HSE run on Y2RhSn (space group P21/m), (100) surface, 17.4 Å film finished: average DOS within approximately ±0.2 eV of the Fermi level = 0.513 states/eV per atom
TM run on Fe2NiAs (space group I4/mmm), (100) surface, 7.0 Å film (remark: doubtful) finished: DOS spin polarization near E_F = -28.88 %